{"formula": "Σ13 (320)[001] symmetric tilt grain boundary in bcc Mo", "xc": "r2SCAN", "min. Mo-Mo interatomic distance, d_min [Å]": 2.45}